Relaxed structures from a DFT study of an adlayer of acac on Pt(111)

They can include metastable forms and reference structures, such as a clean host or a free molecule. Learned potentials proposed many of the starting structures, and made any amorphous part.

A slab (C45H63O18Pt100), relaxed in rev-vdW-DF2 with the first 50 atoms held:
226
Lattice="13.9799 0 0 -6.99 12.107 0 0 0 27.5" pbc="T T F"
Pt 0 0 6
Pt 2.796 0 6
Pt 5.592 0 6
Pt 8.388 0 6
Pt 11.184 0 6
Pt -1.398 2.421 6
Pt 1.398 2.421 6
Pt 4.194 2.421 6
Pt 6.99 2.421 6
Pt 9.786 2.421 6
Pt -2.796 4.843 6
Pt 0 4.843 6
Pt 2.796 4.843 6
Pt 5.592 4.843 6
Pt 8.388 4.843 6
Pt -4.194 7.264 6
Pt -1.398 7.264 6
Pt 1.398 7.264 6
Pt 4.194 7.264 6
Pt 6.99 7.264 6
Pt -5.592 9.686 6
Pt -2.796 9.686 6
Pt 0 9.686 6
Pt 2.796 9.686 6
Pt 5.592 9.686 6
Pt 0 1.614 8.283
Pt 2.796 1.614 8.283
Pt 5.592 1.614 8.283
Pt 8.388 1.614 8.283
Pt 11.184 1.614 8.283
Pt -1.398 4.036 8.283
Pt 1.398 4.036 8.283
Pt 4.194 4.036 8.283
Pt 6.99 4.036 8.283
Pt 9.786 4.036 8.283
Pt -2.796 6.457 8.283
Pt 0 6.457 8.283
Pt 2.796 6.457 8.283
Pt 5.592 6.457 8.283
Pt 8.388 6.457 8.283
Pt -4.194 8.878 8.283
Pt -1.398 8.878 8.283
Pt 1.398 8.878 8.283
Pt 4.194 8.878 8.283
Pt 6.99 8.878 8.283
Pt -5.592 11.3 8.283
Pt -2.796 11.3 8.283
Pt 0 11.3 8.283
Pt 2.796 11.3 8.283
Pt 5.592 11.3 8.283
Pt 4.194 0.778 10.545
Pt 9.747 0.8 10.511
Pt 12.605 0.775 10.523
Pt -0.011 3.226 10.478
Pt 5.576 3.221 10.501
Pt 8.355 3.227 10.546
Pt 11.163 3.23 10.517
Pt 2.787 3.257 10.525
Pt -1.45 5.646 10.542
Pt 5.567 8.041 10.527
Pt 0.007 8.07 10.542
Pt 8.385 8.09 10.544
Pt 4.188 10.48 10.489
Pt 1.409 0.773 10.552
Pt 6.957 0.768 10.615
Pt 7.002 5.627 10.555
Pt 9.765 5.613 10.605
Pt 1.389 5.669 10.578
Pt 4.15 5.665 10.619
Pt -2.781 8.066 10.571
Pt 2.791 8.053 10.577
Pt -4.181 10.476 10.611
Pt -1.395 10.482 10.575
Pt 1.388 10.515 10.561
Pt 7.018 10.488 10.596
Pt 1.332 2.403 12.746
Pt 12.531 2.409 12.745
Pt -0.055 4.795 12.746
Pt 4.159 12.099 12.749
Pt 4.142 2.421 12.767
Pt 6.914 2.37 12.795
Pt 9.761 2.414 12.759
Pt 5.527 4.79 12.787
Pt -1.402 7.232 12.843
Pt 6.946 7.212 12.78
Pt 9.723 7.237 12.793
Pt -0.012 9.687 12.817
Pt 2.81 9.69 12.777
Pt 5.537 9.652 12.76
Pt 2.723 0.023 12.879
Pt 11.125 4.84 12.945
Pt 1.401 7.275 12.914
Pt -2.871 9.669 12.869
Pt 6.894 12.097 12.935
Pt 8.398 0.027 12.959
Pt 2.687 4.789 12.957
Pt 8.295 4.775 12.978
Pt 4.198 7.231 12.995
Pt 8.306 9.637 12.951
Pt -1.485 12.073 12.995
H 5.843 10.068 14.803
H 10.952 0.759 14.929
H 7.397 2.219 14.864
O 0.296 9.7 14.926
O -0.061 0.301 14.996
O 2.875 0.433 14.976
H 0.086 3.981 15.041
O 11.313 4.453 14.992
O 2.61 4.84 15.049
H -3.702 6.826 15.012
O -1.073 6.956 14.952
C 1.272 7.503 14.969
O -2.579 9.595 14.963
O -5.406 9.936 14.972
O 8.363 0.073 15.067
H 1.025 2.454 15.096
O 8.422 4.718 15.074
H 8.163 7.214 15.12
O 4.235 7.668 15.06
C -1.784 11.899 15.063
H 10.137 2.329 15.171
H 5.982 3.296 15.184
H 4.642 4.995 15.24
H 6.226 5.826 15.18
H 6.642 8.125 15.245
H 2.145 7.041 15.442
C 1.157 8.931 15.418
H 6.106 0.188 15.56
C 3.977 0.52 15.559
C 6.907 2.885 15.619
C 0.016 6.945 15.558
C -2.035 10.506 15.612
H 4.427 10.856 15.562
C 10.36 1.353 15.658
C 0.771 3.374 15.671
C 5.481 10.583 15.723
C 5.333 5.641 15.801
C 7.579 7.886 15.772
C 9.101 0.647 15.993
C 7.832 3.986 15.989
C 2.002 4.144 15.984
C 8.32 9.15 15.985
C 6.315 11.79 15.97
C -2.894 5.151 16.073
C -3.476 6.522 16.054
C 4.68 6.941 16.067
H 2.993 9.503 16.213
H 6.654 2.287 16.503
H -2.791 7.251 16.496
H 10.953 1.559 16.558
H 4.017 2.359 16.608
H 0.255 3.052 16.584
C 1.96 9.378 16.578
H 5.523 9.892 16.57
H 5.631 5.156 16.737
H 9.595 6.565 16.663
H 7.365 7.381 16.72
C 4.017 1.278 16.844
C 0.035 6.511 16.986
H 1.619 10.335 16.98
H -0.337 5.474 17.058
C -1.735 10.239 17.058
H 11.75 3.481 17.234
C -5.247 9.595 17.235
C 13.479 0.183 17.259
C 8.644 0.539 17.298
C 2.539 4.234 17.262
C 8.066 4.31 17.321
C -2.56 4.52 17.276
C 4.591 7.477 17.345
H -1.946 9.191 17.306
H -0.687 10.491 17.276
H -4.759 10.572 17.262
H 7.673 0.059 17.441
H 0.162 1.038 17.397
H 3.09 1.099 17.41
H 3.455 4.813 17.386
H 1.037 6.567 17.424
H 4.257 8.505 17.449
H 2.012 8.602 17.354
H 4.907 1.079 17.452
H 8.676 5.186 17.532
H -0.684 7.111 17.57
H -2.36 10.879 17.701
O 4.939 10.885 18.412
C 5.815 11.772 18.433
C 9.322 0.957 18.51
O 6.705 2.7 18.472
O 0.985 2.932 18.544
C 2.014 3.63 18.471
C 7.488 3.667 18.492
C 8.57 8.895 18.497
O 10.337 1.667 18.556
C -2.542 5.172 18.574
C 5.007 6.843 18.583
O 7.998 7.804 18.648
O 5.35 5.656 18.707
O -2.815 6.373 18.753
H 3.901 3.678 19.55
H -1.037 4.003 19.574
H 4.987 8.791 19.583
H -4.612 10.635 19.575
H 0.104 0.905 19.709
C 2.832 3.878 19.723
C -2.087 4.307 19.73
C -4.775 9.556 19.709
C 13.178 0.289 19.762
C 8.719 0.431 19.8
H 7.621 0.472 19.777
H 11.308 3.375 19.761
C 7.93 4.251 19.816
H 8.002 5.346 19.761
C 4.95 7.72 19.821
H -3.806 9.063 19.89
H 2.044 11.488 19.926
H 2.77 4.943 20.004
H 12.338 0.932 20.07
H 8.932 3.856 20.053
H 4.006 7.511 20.355
H 2.445 3.264 20.544
H 5.779 7.443 20.484
H 6.294 11.601 20.514
H 7.229 3.95 20.603
H -5.404 9.379 20.591
H 9.096 1.011 20.65
H -2.18 4.864 20.669

A slab (C55H77O22Pt100), relaxed in rev-vdW-DF2 with the first 50 atoms held:
254
Lattice="13.9799 0 0 -6.99 12.107 0 0 0 27.5" pbc="T T F"
Pt 0 0 6
Pt 2.796 0 6
Pt 5.592 0 6
Pt 8.388 0 6
Pt 11.184 0 6
Pt -1.398 2.421 6
Pt 1.398 2.421 6
Pt 4.194 2.421 6
Pt 6.99 2.421 6
Pt 9.786 2.421 6
Pt -2.796 4.843 6
Pt 0 4.843 6
Pt 2.796 4.843 6
Pt 5.592 4.843 6
Pt 8.388 4.843 6
Pt -4.194 7.264 6
Pt -1.398 7.264 6
Pt 1.398 7.264 6
Pt 4.194 7.264 6
Pt 6.99 7.264 6
Pt -5.592 9.686 6
Pt -2.796 9.686 6
Pt 0 9.686 6
Pt 2.796 9.686 6
Pt 5.592 9.686 6
Pt 0 1.614 8.283
Pt 2.796 1.614 8.283
Pt 5.592 1.614 8.283
Pt 8.388 1.614 8.283
Pt 11.184 1.614 8.283
Pt -1.398 4.036 8.283
Pt 1.398 4.036 8.283
Pt 4.194 4.036 8.283
Pt 6.99 4.036 8.283
Pt 9.786 4.036 8.283
Pt -2.796 6.457 8.283
Pt 0 6.457 8.283
Pt 2.796 6.457 8.283
Pt 5.592 6.457 8.283
Pt 8.388 6.457 8.283
Pt -4.194 8.878 8.283
Pt -1.398 8.878 8.283
Pt 1.398 8.878 8.283
Pt 4.194 8.878 8.283
Pt 6.99 8.878 8.283
Pt -5.592 11.3 8.283
Pt -2.796 11.3 8.283
Pt 0 11.3 8.283
Pt 2.796 11.3 8.283
Pt 5.592 11.3 8.283
Pt 1.396 0.805 10.519
Pt 4.213 0.795 10.53
Pt 6.995 0.799 10.51
Pt 9.792 0.796 10.535
Pt 12.593 0.798 10.538
Pt -0.008 3.213 10.544
Pt 2.776 3.229 10.499
Pt 8.432 3.205 10.523
Pt 5.593 3.254 10.52
Pt -1.393 5.648 10.506
Pt 4.198 5.649 10.544
Pt 6.98 5.646 10.526
Pt 9.792 5.643 10.514
Pt 1.389 5.684 10.538
Pt -2.82 8.059 10.545
Pt 5.581 8.079 10.54
Pt -4.222 10.493 10.519
Pt 11.201 3.186 10.568
Pt -0.006 8.094 10.587
Pt 2.757 8.085 10.602
Pt 8.406 8.073 10.578
Pt -1.385 10.512 10.59
Pt 1.384 10.467 10.593
Pt 4.182 10.456 10.593
Pt 6.982 10.451 10.635
Pt 4.155 2.421 12.746
Pt 6.983 2.443 12.731
Pt 8.366 4.815 12.75
Pt 0.012 0.044 12.819
Pt 2.777 0.025 12.791
Pt 8.386 0.036 12.765
Pt 11.203 0.035 12.784
Pt -2.768 4.799 12.776
Pt -0.002 4.811 12.813
Pt 2.757 4.822 12.785
Pt -1.44 7.187 12.78
Pt 4.18 7.278 12.781
Pt 6.958 7.266 12.771
Pt -2.849 9.683 12.754
Pt 5.569 0.034 12.898
Pt -1.352 2.436 12.946
Pt 1.406 2.422 12.858
Pt 9.798 2.444 12.926
Pt 5.541 4.839 12.894
Pt 1.4 7.208 12.943
Pt 9.74 7.17 12.902
Pt 2.727 9.739 12.95
Pt -0.141 9.629 12.952
Pt -5.562 9.722 12.957
Pt 5.597 9.731 12.955
H 7.552 7.681 14.723
H 0.985 11.634 14.732
H -1.314 7.297 14.844
O 6.053 0.599 14.863
H 4.9 2.553 14.854
H 8.38 4.363 14.948
O 9.849 6.528 14.932
H 4.292 11.635 14.863
O 10.067 2.296 14.983
H 3.413 3.547 15
O 5.696 5.049 14.951
O 1.047 7.142 14.981
O -4.92 9.437 14.959
O 5.539 9.361 14.982
O 2.683 9.617 15.022
O -0.236 9.762 15.027
H 7.332 11.276 14.984
H 3.452 0.264 15.082
H 7.378 2.895 15.124
H 3.747 7.694 15.139
H -2.728 8.416 15.104
H 3.419 5.943 15.175
H 9.499 0.318 15.316
H -1.033 4.856 15.261
H -2.77 10.793 15.348
O -1.12 2.273 15.371
C 4.306 3.194 15.544
H 1.401 4.53 15.486
C -1.816 7.999 15.565
C 1.694 11.745 15.588
H 12.701 0.141 15.705
O 1.722 2.004 15.682
C 8.111 3.543 15.654
H 6.909 6.343 15.727
C 7.632 7.166 15.71
H 11.305 4.494 15.798
C 3.321 6.879 15.753
C 4.871 11.556 15.812
C -2.923 11.784 15.802
H 1.559 0.083 15.877
C 5.353 0.376 15.948
C 5.13 4.356 15.913
C 9.005 6.662 15.924
C -0.913 9.107 15.927
C 2.237 10.422 15.941
C -6.073 11.303 15.928
C 9.301 2.727 15.958
C 1.874 7.083 15.988
C -5.261 10.087 16.041
C 5.293 10.145 16
C -1.619 4.47 16.117
C -1.228 3.05 16.332
H 8.122 0.082 16.413
H 3.994 2.611 16.412
H -2.112 7.417 16.445
C 1.458 4.199 16.534
H 7.348 7.888 16.483
C 1.351 2.719 16.605
H 7.655 3.953 16.56
H 3.882 6.805 16.689
H 4.264 11.898 16.654
H 7.27 11.435 16.804
H -3.434 11.694 16.762
H 2.442 4.465 16.954
H -1.501 5.096 17.006
H 6.727 1.487 17.145
C 5.83 0.868 17.156
C 9.631 2.325 17.244
H 0.723 4.701 17.164
C 5.326 4.773 17.22
C 9.445 6.283 17.194
H -4.093 8.767 17.249
C -0.806 9.552 17.248
H 10.452 1.616 17.349
H 10.455 5.894 17.304
H 0.191 7.037 17.283
C 1.28 7.081 17.254
H 5.664 8.502 17.305
C -4.771 9.62 17.261
C 5.451 9.571 17.26
C 2.419 10.011 17.274
H 5.959 5.643 17.403
H 2.937 9.071 17.443
H -0.276 10.488 17.414
H 12.659 1.435 17.711
C -0.871 2.446 17.712
C 0.691 2.127 17.845
H 0.837 1.042 17.85
O 3.957 3.197 18.377
C 4.754 4.154 18.399
C 8.683 6.449 18.418
O -1.881 7.76 18.422
C -1.318 8.873 18.424
C 2.039 10.77 18.449
O 1.346 11.805 18.421
C 5.221 0.623 18.452
C 8.937 2.697 18.456
O 7.976 3.488 18.519
O 7.512 6.869 18.464
C 1.962 7.016 18.533
C -5.088 10.198 18.55
C 5.445 10.281 18.523
O 5.229 11.502 18.648
O -2.762 12.001 18.635
O 3.193 7.157 18.674
O -5.79 11.211 18.715
O -2.084 4.167 18.935
C -1.454 3.126 18.969
C 1.305 2.724 19.136
H 6.431 2.153 19.43
O 1.163 3.91 19.387
H 2.776 1.208 19.493
H 0.104 6.436 19.541
H 6.608 8.783 19.541
H 10.211 1.335 19.604
H -3.788 8.75 19.553
C 5.882 1.235 19.663
C 5.156 4.767 19.719
C 9.395 6.092 19.705
H -3.523 6.368 19.675
C 5.726 9.412 19.726
C -1.124 9.587 19.741
C 9.422 2.082 19.75
H 6.251 4.825 19.792
H 9.336 5.003 19.832
H 4.763 5.796 19.76
C 1.1 6.837 19.763
H 2.808 9.224 19.801
C -4.544 9.508 19.781
H -0.164 10.113 19.781
C 2.506 10.276 19.801
H -1.907 10.357 19.831
H 4.895 8.704 19.872
H 6.603 0.495 20.046
C 2.003 1.766 20.04
H 12.92 1.292 20.102
H 3.376 10.888 20.089
H 0.984 7.819 20.248
H 8.571 1.606 20.251
C -1.289 2.354 20.265
H 8.6 9.025 20.308
H 1.289 0.999 20.38
H 5.121 1.419 20.431
H 9.782 2.894 20.4
H -4.131 10.277 20.449
H 4.737 4.178 20.544
H 1.623 6.174 20.463
H 8.881 6.568 20.548
H -1.218 8.875 20.57
H 5.863 10.031 20.62
H 1.724 10.456 20.55
H 11.769 2.451 20.846
H 2.438 2.309 20.888
H -0.492 2.823 20.858

A slab (C55H77O22Pt100), relaxed in rev-vdW-DF2 with the first 50 atoms held:
254
Lattice="13.9799 0 0 -6.99 12.107 0 0 0 27.5" pbc="T T F"
Pt 0 0 6
Pt 2.796 0 6
Pt 5.592 0 6
Pt 8.388 0 6
Pt 11.184 0 6
Pt -1.398 2.421 6
Pt 1.398 2.421 6
Pt 4.194 2.421 6
Pt 6.99 2.421 6
Pt 9.786 2.421 6
Pt -2.796 4.843 6
Pt 0 4.843 6
Pt 2.796 4.843 6
Pt 5.592 4.843 6
Pt 8.388 4.843 6
Pt -4.194 7.264 6
Pt -1.398 7.264 6
Pt 1.398 7.264 6
Pt 4.194 7.264 6
Pt 6.99 7.264 6
Pt -5.592 9.686 6
Pt -2.796 9.686 6
Pt 0 9.686 6
Pt 2.796 9.686 6
Pt 5.592 9.686 6
Pt 0 1.614 8.283
Pt 2.796 1.614 8.283
Pt 5.592 1.614 8.283
Pt 8.388 1.614 8.283
Pt 11.184 1.614 8.283
Pt -1.398 4.036 8.283
Pt 1.398 4.036 8.283
Pt 4.194 4.036 8.283
Pt 6.99 4.036 8.283
Pt 9.786 4.036 8.283
Pt -2.796 6.457 8.283
Pt 0 6.457 8.283
Pt 2.796 6.457 8.283
Pt 5.592 6.457 8.283
Pt 8.388 6.457 8.283
Pt -4.194 8.878 8.283
Pt -1.398 8.878 8.283
Pt 1.398 8.878 8.283
Pt 4.194 8.878 8.283
Pt 6.99 8.878 8.283
Pt -5.592 11.3 8.283
Pt -2.796 11.3 8.283
Pt 0 11.3 8.283
Pt 2.796 11.3 8.283
Pt 5.592 11.3 8.283
Pt 1.396 0.814 10.519
Pt 4.214 0.803 10.53
Pt 6.995 0.808 10.51
Pt 9.792 0.804 10.534
Pt 12.593 0.806 10.536
Pt -0.008 3.221 10.546
Pt 2.775 3.238 10.499
Pt 8.431 3.215 10.523
Pt 5.593 3.262 10.519
Pt -1.392 5.656 10.505
Pt 1.39 5.693 10.538
Pt 4.198 5.659 10.545
Pt 6.98 5.656 10.526
Pt 9.791 5.652 10.515
Pt -2.82 8.068 10.546
Pt 5.582 8.087 10.54
Pt -4.222 10.501 10.519
Pt 11.201 3.195 10.569
Pt -0.005 8.102 10.588
Pt 2.757 8.094 10.602
Pt 8.406 8.082 10.577
Pt -1.385 10.52 10.589
Pt 1.384 10.476 10.594
Pt 4.182 10.464 10.595
Pt 6.982 10.46 10.636
Pt 4.155 2.443 12.745
Pt 6.983 2.464 12.731
Pt 2.778 0.047 12.79
Pt 0.012 0.068 12.818
Pt 8.387 0.057 12.765
Pt 11.203 0.059 12.783
Pt -2.768 4.823 12.774
Pt 0 4.835 12.812
Pt 2.759 4.844 12.786
Pt 8.366 4.838 12.751
Pt -1.436 7.21 12.778
Pt 4.182 7.3 12.783
Pt 6.959 7.289 12.771
Pt -2.848 9.703 12.755
Pt 5.568 0.058 12.897
Pt 1.407 2.446 12.86
Pt -1.352 2.462 12.946
Pt 9.796 2.468 12.924
Pt 5.542 4.861 12.894
Pt 1.403 7.232 12.947
Pt 9.741 7.194 12.904
Pt -5.562 9.746 12.956
Pt -0.139 9.653 12.95
Pt 2.729 9.762 12.951
Pt 5.597 9.755 12.957
H 7.554 7.728 14.717
H 0.983 11.669 14.726
O 6.057 0.641 14.859
H 4.874 2.599 14.865
H 8.399 4.414 14.941
O 5.708 5.081 14.949
O 9.848 6.572 14.938
H -1.319 7.346 14.857
H 4.293 11.678 14.855
O 10.062 2.324 14.981
H 3.405 3.614 15.009
O 1.052 7.18 14.985
O 5.538 9.403 14.99
O -4.914 9.479 14.959
O 2.684 9.656 15.026
O -0.233 9.802 15.023
H 7.331 11.314 14.974
H 3.456 0.332 15.076
H 7.383 2.955 15.123
H 3.755 7.741 15.145
H -2.729 8.465 15.111
H -1.049 4.909 15.234
H 3.426 5.99 15.185
H 9.497 0.361 15.306
O -1.136 2.326 15.366
H -2.782 10.857 15.37
H 1.397 4.589 15.466
C 4.293 3.251 15.556
C 8.122 3.597 15.65
C -1.818 8.05 15.576
C 1.693 11.786 15.58
H 12.703 0.191 15.694
O 1.702 2.062 15.67
H 6.909 6.394 15.723
C 7.63 7.218 15.707
H 11.288 4.555 15.774
C 3.328 6.927 15.759
C 4.874 11.605 15.804
C -2.927 11.857 15.808
H 1.559 0.134 15.853
C 5.355 0.438 15.946
C 5.135 4.402 15.917
C 9.003 6.716 15.928
C -0.914 9.159 15.929
C 2.24 10.467 15.94
C -6.069 11.352 15.915
C 9.305 2.771 15.955
C 1.88 7.133 15.992
C -5.254 10.139 16.036
C 5.297 10.196 16.001
C -1.636 4.529 16.093
C -1.246 3.111 16.32
H 8.12 0.126 16.402
H 3.975 2.677 16.427
C 1.441 4.261 16.515
H -2.115 7.476 16.461
H 7.341 7.942 16.475
C 1.331 2.782 16.59
H 7.672 4.016 16.554
H 4.266 11.953 16.643
H 3.888 6.857 16.696
H 7.277 11.492 16.792
H -3.444 11.787 16.766
H 2.42 4.526 16.947
H -1.516 5.162 16.977
C 5.836 0.938 17.15
H 6.74 1.548 17.133
H 0.701 4.767 17.135
C 9.633 2.373 17.243
C 5.34 4.827 17.219
C 9.442 6.35 17.203
C -0.806 9.618 17.245
H 10.451 5.959 17.317
H 0.197 7.103 17.288
C 1.286 7.144 17.259
H 5.675 8.566 17.322
H -4.082 8.831 17.254
C 5.459 9.634 17.266
C -4.761 9.683 17.259
C 2.426 10.066 17.275
H 10.444 1.652 17.35
H 5.985 5.689 17.395
H 2.946 9.129 17.45
H -0.273 10.554 17.402
H 12.638 1.51 17.714
C -0.889 2.521 17.704
H 0.816 1.111 17.842
C 0.672 2.196 17.834
C 5.226 0.708 18.447
O 3.944 3.286 18.391
C 4.758 4.229 18.404
C 8.678 6.527 18.423
O -1.881 7.838 18.437
C -1.315 8.95 18.429
C 2.045 10.832 18.445
O 1.35 11.866 18.412
C 8.95 2.764 18.454
O 8.002 3.571 18.516
O 7.508 6.95 18.464
C 1.967 7.084 18.538
C -5.078 10.272 18.543
C 5.454 10.357 18.522
O 5.235 11.579 18.637
O -2.761 12.092 18.636
O 3.198 7.224 18.68
O -5.782 11.285 18.7
O -2.094 4.257 18.912
C -1.466 3.215 18.956
C 1.291 2.799 19.12
H 6.447 2.238 19.413
O 1.153 3.986 19.364
H 2.764 1.288 19.486
H 0.106 6.518 19.547
H 10.224 1.409 19.611
H -3.783 8.828 19.56
H 6.622 8.87 19.552
C 5.89 1.325 19.653
C 5.171 4.846 19.718
H 4.806 5.885 19.748
C 9.385 6.176 19.715
H -3.526 6.417 19.679
C 5.74 9.5 19.733
C -1.118 9.676 19.739
C 9.425 2.146 19.75
H 6.268 4.876 19.794
C 1.104 6.912 19.768
H 2.822 9.297 19.805
C -4.532 9.594 19.781
H -0.159 10.204 19.77
C 2.515 10.347 19.8
H -1.901 10.446 19.825
H 9.287 5.091 19.863
H 4.91 8.793 19.889
H 6.603 0.583 20.046
C 1.986 1.845 20.029
H 12.898 1.392 20.109
H 3.382 10.965 20.085
H 8.573 1.656 20.235
C -1.3 2.458 20.26
H 0.994 7.896 20.252
H 8.611 9.126 20.319
H 1.273 1.075 20.367
H 5.129 1.523 20.418
H 9.764 2.958 20.412
H -4.11 10.369 20.435
H 4.736 4.277 20.548
H 1.623 6.248 20.47
H 1.732 10.527 20.548
H 8.888 6.684 20.551
H -1.208 8.97 20.573
H 5.879 10.129 20.62
H 11.763 2.573 20.846
H -0.495 2.926 20.842
H 2.417 2.39 20.877

A slab (C55H77O22Pt100), relaxed in rev-vdW-DF2 with the first 50 atoms held:
254
Lattice="13.9799 0 0 -6.99 12.107 0 0 0 27.5" pbc="T T F"
Pt 0 0 6
Pt 2.796 0 6
Pt 5.592 0 6
Pt 8.388 0 6
Pt 11.184 0 6
Pt -1.398 2.421 6
Pt 1.398 2.421 6
Pt 4.194 2.421 6
Pt 6.99 2.421 6
Pt 9.786 2.421 6
Pt -2.796 4.843 6
Pt 0 4.843 6
Pt 2.796 4.843 6
Pt 5.592 4.843 6
Pt 8.388 4.843 6
Pt -4.194 7.264 6
Pt -1.398 7.264 6
Pt 1.398 7.264 6
Pt 4.194 7.264 6
Pt 6.99 7.264 6
Pt -5.592 9.686 6
Pt -2.796 9.686 6
Pt 0 9.686 6
Pt 2.796 9.686 6
Pt 5.592 9.686 6
Pt 0 1.614 8.283
Pt 2.796 1.614 8.283
Pt 5.592 1.614 8.283
Pt 8.388 1.614 8.283
Pt 11.184 1.614 8.283
Pt -1.398 4.036 8.283
Pt 1.398 4.036 8.283
Pt 4.194 4.036 8.283
Pt 6.99 4.036 8.283
Pt 9.786 4.036 8.283
Pt -2.796 6.457 8.283
Pt 0 6.457 8.283
Pt 2.796 6.457 8.283
Pt 5.592 6.457 8.283
Pt 8.388 6.457 8.283
Pt -4.194 8.878 8.283
Pt -1.398 8.878 8.283
Pt 1.398 8.878 8.283
Pt 4.194 8.878 8.283
Pt 6.99 8.878 8.283
Pt -5.592 11.3 8.283
Pt -2.796 11.3 8.283
Pt 0 11.3 8.283
Pt 2.796 11.3 8.283
Pt 5.592 11.3 8.283
Pt 1.38 0.802 10.521
Pt 4.178 0.83 10.524
Pt 6.982 0.816 10.525
Pt 9.788 0.822 10.531
Pt -0.009 3.238 10.521
Pt 1.426 5.643 10.546
Pt 4.19 5.645 10.515
Pt 6.985 5.643 10.523
Pt 9.799 5.636 10.495
Pt -1.383 5.688 10.543
Pt 5.605 8.047 10.527
Pt 8.369 8.043 10.523
Pt 2.772 8.091 10.534
Pt -4.186 10.475 10.526
Pt 4.14 10.488 10.536
Pt 6.969 10.49 10.496
Pt 12.616 0.804 10.601
Pt 2.828 3.249 10.614
Pt 5.596 3.197 10.588
Pt 8.398 3.2 10.554
Pt 11.218 3.195 10.581
Pt -2.78 8.083 10.597
Pt -0.033 8.09 10.616
Pt -1.413 10.48 10.572
Pt 1.365 10.469 10.594
Pt 8.322 9.61 12.742
Pt 5.521 9.66 12.741
Pt 5.548 0.044 12.755
Pt 11.147 0.024 12.779
Pt 8.355 0.074 12.769
Pt 1.363 2.411 12.76
Pt 0.012 4.837 12.79
Pt 5.576 4.849 12.768
Pt 8.38 4.847 12.762
Pt -2.797 4.856 12.782
Pt 9.755 7.204 12.763
Pt 1.392 7.274 12.796
Pt 4.147 7.288 12.751
Pt -4.247 12.083 12.753
Pt 6.962 2.483 12.918
Pt 9.818 2.472 12.913
Pt 2.805 4.873 12.941
Pt 6.913 7.24 12.93
Pt -2.913 9.639 12.915
Pt 6.935 12.008 12.886
Pt 4.112 2.399 12.979
Pt -1.375 2.454 12.962
Pt -1.369 7.22 12.986
Pt 2.731 9.739 12.953
Pt -0.083 9.755 12.962
H -1.67 11.76 14.719
O 7.406 11.223 14.82
H 1.48 11.776 14.839
H -4.001 12.055 14.822
O 3.35 5.354 14.912
H 0.849 6.583 14.916
H -4.015 7.487 14.888
H 5.407 8.909 14.911
O -0.776 2.124 14.958
H 6.025 4.575 15.005
O 7.112 6.931 14.995
O -1.675 7.138 15.043
O 2.7 9.472 15.034
O -2.933 9.931 14.975
O 4.256 2.325 15.071
O 7.221 2.327 15.12
H 1.93 3.148 15.123
H -1.847 4.417 15.121
H 8.629 8.672 15.124
O -0.12 9.693 15.054
H 4.695 10.793 15.137
H 12.142 0.408 15.183
H 1.668 1.142 15.162
O 9.961 2.494 15.245
H 8.461 4.908 15.164
H 10.207 5.119 15.158
H 0.847 4.498 15.31
H 4.395 7.498 15.309
H 10.026 0.236 15.466
H 6.718 0.464 15.505
C 2.561 0.654 15.585
C -4.473 8.205 15.61
C 5.178 8.173 15.711
C 5.207 11.565 15.733
C 2.163 11.737 15.722
C -1.065 11.834 15.658
C 1.653 3.948 15.824
C 9.374 4.759 15.781
C 0.612 7.051 15.895
H 1.048 8.055 15.876
C -3.538 9.291 15.928
C 6.615 11.146 15.866
C 3.571 1.66 15.973
C 2.787 4.875 15.995
C 6.407 7.407 15.992
C 2.51 10.326 16.002
C -0.498 10.512 15.98
C -1.014 2.717 16.101
C 6.941 3.025 16.119
C 9.558 3.318 16.081
C -1.543 4.098 16.131
C 6.172 4.26 16.056
C -0.861 7.092 16.065
H 2.246 0.054 16.446
H 5.281 0.105 16.455
H 5.185 4.138 16.522
H -0.763 4.763 16.517
H 9.185 7.673 16.505
H 8.671 0.086 16.59
H 4.797 8.68 16.6
H 6.652 5.039 16.66
H 9.27 5.359 16.691
H 1.089 6.507 16.716
H 4.729 11.652 16.714
H 1.309 3.541 16.776
H -2.35 4.225 16.862
H -5.818 10.287 17.057
C 7.138 10.661 17.056
H -0.19 1.063 17.178
C 3.234 5.335 17.229
H 3.987 6.125 17.238
C -3.352 9.748 17.241
C 3.812 1.943 17.314
C -0.626 2.056 17.259
C -1.467 7.002 17.322
C 6.85 7.12 17.281
C 2.638 9.846 17.31
C -0.286 10.113 17.321
H 7.445 1.421 17.414
C 7.562 2.519 17.422
C 9.156 2.757 17.447
H 7.79 6.583 17.4
H -2.553 6.896 17.354
H 2.834 8.78 17.436
H -2.877 10.715 17.379
H 4.515 2.735 17.548
H 0.092 9.113 17.514
H 9.626 1.77 17.551
O 5.995 0.006 18.41
O 2.382 0.365 18.411
C -3.778 9.057 18.444
C 6.479 10.759 18.353
C 3.208 1.299 18.459
C 2.708 4.921 18.523
C 6.154 7.412 18.515
O -4.354 7.953 18.469
C 2.649 10.65 18.531
C -0.535 10.955 18.476
O 5.361 11.261 18.548
C -0.642 2.675 18.564
C -0.76 6.981 18.587
O 5.067 8.014 18.584
O 2.419 11.873 18.574
C 6.907 2.971 18.739
C 9.521 3.64 18.671
O 1.935 3.967 18.7
O 9.146 4.8 18.732
O 0.45 7.263 18.704
O -0.997 3.853 18.755
O 6.091 3.875 18.796
H 7.773 9.334 19.337
H 0.639 1.218 19.51
H 3.4 6.741 19.504
C 7.275 10.288 19.543
C -0.249 1.82 19.744
H 10.391 1.915 19.687
C 3.191 5.69 19.733
H -2.636 6.602 19.656
H 7.894 6.981 19.749
H 3.998 9.522 19.728
H -3.3 10.79 19.684
H -5.922 11.037 19.741
H 8.11 1.488 19.819
C 3.625 1.785 19.833
H 4.297 2.649 19.804
C 10.297 3.003 19.785
H 11.301 3.46 19.776
C -1.552 6.623 19.826
C 6.799 6.897 19.785
C -3.435 9.705 19.765
C 2.961 9.883 19.79
C -0.2 10.418 19.849
H 6.555 5.827 19.879
H 2.324 8.989 19.873
H 0.016 9.343 19.866
H 12.91 1.115 19.961
C 7.273 2.179 19.967
H 4.133 5.229 20.075
H -1.219 5.622 20.136
H -2.507 9.244 20.127
H 6.387 1.574 20.21
H 0.685 10.965 20.204
H 4.113 0.95 20.359
H 2.719 2.057 20.392
H 6.615 10.199 20.414
H 2.442 5.601 20.529
H -4.215 9.469 20.499
H -1.015 10.667 20.538
H -0.064 2.464 20.612
H -1.3 7.324 20.635
H 6.383 7.432 20.648
H 9.833 3.276 20.743
H 2.844 10.532 20.666
H 7.457 2.87 20.801
